{"compound": "Na4CuO3", "space_group": "Cc, #9", "method": "r2SCAN", "hole effective mass at 7° from the a axis [m_e]": 2.6, "b-axis hole effective mass [m_e]": 10, "hole effective mass at 7° from the normal to the ab plane [m_e]": 39}
{"compound": "SnGe2Br6", "space_group": "P-3m1", "method": "r²SCAN+rVV10", "in-plane (ab) hole effective mass [m_e]": 3.9, "mh* (∥ c) [m_e]": 32}
{"compound": "CsAu(IO3)4", "space_group": "C2, #5", "method": "r2SCAN", "effective mass of holes in the a direction [m_e]": 10, "effective hole mass along the ab-plane normal [m_e]": 12, "b-axis hole effective mass [m_e]": 21}
{"compound": "C15H15MnN4O5", "space_group": "P-1", "method": "r²SCAN+rVV10", "hole effective mass along a direction 14° from [101] [m_e]": 30, "hole effective mass along a direction 18° from [011] [m_e]": 42}
{"compound": "In2SiF8", "space_group": "C2/m, #12", "method": "r²SCAN+rVV10", "mh* (∥ c) [m_e]": 0.85, "b-axis hole effective mass [m_e]": 2.5, "mh* (⊥ bc plane) [m_e]": 32}
{"compound": "C8H12MgN2O8", "space_group": "P2_1/c, #14", "method": "r²SCAN+rVV10", "hole effective mass along a direction 2° from [101] [m_e]": 1.8, "b-axis hole effective mass [m_e]": 3.5, "effective mass of holes in the [10−1] direction [m_e]": 8.2}
{"compound": "LaLu3S6", "space_group": "P2_1/m, #11", "method": "r2SCAN", "hole effective mass along a direction 4° from [10−1] [m_e]": 0.32, "b-axis hole effective mass [m_e]": 1.1, "hole effective mass along a direction 6° from [101] [m_e]": 1.6}
{"compound": "SrCuCrTe3", "space_group": "P21/m", "method": "r²SCAN+rVV10", "b-axis hole effective mass [m_e]": 0.20, "hole effective mass at 12° from the normal to the bc plane [m_e]": 1.8, "effective hole mass along a direction tilted 12° from the c axis [m_e]": 11}
{"compound": "C8H20Br2N2", "space_group": "P21/c", "method": "r²SCAN+rVV10", "b-axis hole effective mass [m_e]": 2.0, "effective mass of holes in the [101] direction [m_e]": 8.3, "hole effective mass at 26° from the a axis [m_e]": 34}
{"compound": "Sn2Te3", "space_group": "Pnma, #62", "method": "r²SCAN+rVV10", "b-axis hole effective mass [m_e]": 0.18, "mh* (∥ c) [m_e]": 0.25, "effective mass of holes in the a direction [m_e]": 0.58}
{"compound": "C11H16O2", "space_group": "P21", "method": "r²SCAN+rVV10", "hole effective mass at 7° from the normal to the bc plane [m_e]": 11, "effective hole mass along a direction tilted 7° from the c axis [m_e]": 25, "b-axis hole effective mass [m_e]": 27}
{"compound": "Rb3PrPm2O6", "space_group": "C2/m, #12", "method": "r2SCAN", "hole effective mass at 11° from the a axis [m_e]": 2.5, "b-axis hole effective mass [m_e]": 2.8, "hole effective mass at 11° from the normal to the ab plane [m_e]": 5.0}
{"compound": "Ni2Mn3O8", "space_group": "C2/m, #12", "method": "r²SCAN+U", "b-axis hole effective mass [m_e]": 1.4, "hole effective mass along a direction 7° from [101] [m_e]": 1.6, "hole effective mass along a direction 28° from [10−1] [m_e]": 5.2}
{"compound": "Ca3Y9Al18CrSiO48", "space_group": "P1, #1", "method": "r²SCAN+U", "hole effective mass along a direction 15° from [11−1] [m_e]": 11, "hole effective mass along a direction 20° from [1−10] [m_e]": 15, "hole effective mass at 21° from the normal to the ab plane [m_e]": 22}
{"compound": "C22H20N2O8", "space_group": "P-1, #2", "method": "r²SCAN+rVV10", "hole effective mass along a direction 15° from [01−1] [m_e]": 3.3, "hole effective mass along a direction 13° from [1−10] [m_e]": 28}
{"compound": "KLuFeO3", "space_group": "Cmcm, #63", "method": "r²SCAN+U", "effective mass of holes in the a direction [m_e]": 7.9}
{"compound": "V4O9", "space_group": "Cmmm", "method": "r²SCAN+U", "effective mass of holes in the a direction [m_e]": 0.96, "b-axis hole effective mass [m_e]": 2.2, "mh* (∥ c) [m_e]": 26}
{"compound": "SnP7", "space_group": "P2_1/c, #14", "method": "r2SCAN", "b-axis hole effective mass [m_e]": 0.28, "hole effective mass along a direction 9° from [10−1] [m_e]": 0.62, "hole effective mass along a direction 9° from [101] [m_e]": 1.9}
{"compound": "C5A3 (Ca5Al6O14)", "method": "r2SCAN", "b-axis hole effective mass [m_e]": 9.4, "mh* (∥ c) [m_e]": 16, "effective mass of holes in the a direction [m_e]": 46}
{"compound": "CsAg2CuS2", "space_group": "C2/m, #12", "method": "r²SCAN+rVV10", "mh* (⊥ bc plane) [m_e]": 0.43, "b-axis hole effective mass [m_e]": 1.0, "mh* (∥ c) [m_e]": 1.6}
{"compound": "Pb2SnAs2S6", "space_group": "P-3, #147", "method": "r²SCAN+rVV10", "in-plane (ab) hole effective mass [m_e]": 0.33, "mh* (∥ c) [m_e]": 0.43}
{"compound": "BiInO3", "space_group": "R-3, #148", "method": "r2SCAN", "in-plane (ab) hole effective mass [m_e]": 4.3, "mh* (∥ c) [m_e]": 3.8}
{"compound": "C10H16MgO14", "space_group": "P2/m, #10", "method": "r²SCAN+rVV10", "hole effective mass at 6° from the normal to the bc plane [m_e]": 1.4, "effective hole mass along a direction tilted 6° from the c axis [m_e]": 17}
{"compound": "Sr9Cr5O18", "space_group": "Cmc2_1, #36", "method": "r²SCAN+U", "b-axis hole effective mass [m_e]": 13, "mh* (∥ c) [m_e]": 24}
{"compound": "TlRhBr6", "space_group": "C2/m, #12", "method": "r²SCAN+rVV10", "hole effective mass along a direction 15° from [10−1] [m_e]": 1.2, "b-axis hole effective mass [m_e]": 1.8, "hole effective mass along a direction 5° from [101] [m_e]": 8.6}
{"compound": "Rb2ZrBr4Cl2", "space_group": "I4/mmm", "method": "r²SCAN+rVV10", "in-plane (ab) hole effective mass [m_e]": 0.83}
{"compound": "Y2NBrCl2", "space_group": "C2/m, #12", "method": "r²SCAN+rVV10", "b-axis hole effective mass [m_e]": 0.95}
{"compound": "C12H13NO", "space_group": "P2_1, #4", "method": "r²SCAN+rVV10", "hole effective mass at 3° from the a axis [m_e]": 1.2, "hole effective mass at 3° from the normal to the ab plane [m_e]": 14}
{"compound": "CsPbInBr6", "space_group": "P312, #149", "method": "r²SCAN+rVV10", "in-plane (ab) hole effective mass [m_e]": 18, "mh* (∥ c) [m_e]": 24}
{"compound": "Mg5SnO4(BO3)2", "space_group": "C2/m, #12", "method": "r2SCAN", "effective mass of holes in the a direction [m_e]": 9.8, "effective hole mass along the ab-plane normal [m_e]": 40, "b-axis hole effective mass [m_e]": 42}
{"compound": "MgFeV(P2O7)2", "space_group": "P1", "method": "r²SCAN+U", "hole effective mass at 7° from the a axis [m_e]": 12, "hole effective mass at 9° from the normal to the ab plane [m_e]": 39}
{"compound": "BaLaAuSeS2", "space_group": "Cmcm, #63", "method": "r²SCAN+rVV10", "effective mass of holes in the a direction [m_e]": 0.51, "mh* (∥ c) [m_e]": 1.3, "b-axis hole effective mass [m_e]": 3.8}